According to r²SCAN+rVV10, MoSiO₅ (P4/mnc, tetragonal) has a density of 3.54 g/cm^3, a decomposition energy (negative if stable) of 50 meV/atom and a cohesive energy per atom of 6.04 eV atom⁻¹.
According to r²SCAN+rVV10, TbSn₃Bi₅ (Pm, monoclinic) has a density of 8.64 g/cm^3, a decomposition energy (negative if stable) of 119 meV/atom and a D(EF) of 0.20 per eV per atom.
At the DFT (r2SCAN) level, Sr₂TiSiO₆ (P4/mmm, tetragonal) shows a density of 5.29 g/cm^3, a decomposition energy (negative if stable) of 139 meV/atom and a cohesive energy per atom of 6.22 eV atom⁻¹.
According to r²SCAN+rVV10, AlBSF₄ (P2₁, monoclinic) has a density of 2.63 g/cm^3, a decomposition energy (negative if stable) of 66 meV/atom and a cohesive energy per atom of 5.24 eV atom⁻¹.